Computed values

formula; space group; case; theory; remark; result
hafnium molybdenum nitride HfMoN2; P-6, no. 174; -; MACE-MPA-0 (machine-learned potential); without LO-TO splitting; highest zone-center phonon frequency 452 cm-1
ordered Ta0.5Nb0.5W; P2/m, no. 10; -; optB88-vdW; -; density of states within about 0.2 eV of the Fermi level 0.676 states/eV per atom
praseodymium samarium oxide PrSmO3; P3m1, no. 156; -; r²SCAN; -; largest spin moment on one atom 5.071 μB
Sc2CS; P3m1, no. 156; (0001) in-plane biaxial strain of -0.75%; GGA-PBE; -; volume 19.9 Å³/atom